Simulation summary

the ZrCl₄ + GeH₃ → ZrCl₃ + GeH₃Cl TS (abstraction, gas phase) (doublet path) was studied in ωB97X-D3(BJ), where its breaking Zr–Cl bond length equals 2.60 Å, its Mayer bond order (MBO) of the Zr–Cl bond being broken equals 0.48, its length of the forming Ge–Cl bond equals 2.27 Å and its Mayer bond order of the forming Ge-Cl bond equals 0.72.